Simulation summary

We ran r2SCAN on r2SCAN+rVV10 geometries on intact adsorbed Cl2 on F/a-HfO2 at 6.7 F atoms nm⁻² (surface concentration Γ = 0.84 nm⁻²) (remark: one small patch, and a learned potential made the glass; the surface is metastable, as it has a lower form) and found that its adsorbate-induced VL shift vs. the surface before adsorption is -0.11 eV.